Calculated properties

zinc-blende SiGe (space group F-43m) / PET-MAD-S 1.6 (machine-learned potential) / G_H 47.42 GPa / E_VRH 118.3 GPa / ΔE relative to I-4m2 5.50 meV/atom / VRH Poisson's ratio 0.247 / Vickers hardness (empirical model) 7.161 GPa / polycrystalline longitudinal sound velocity 6.013 km/s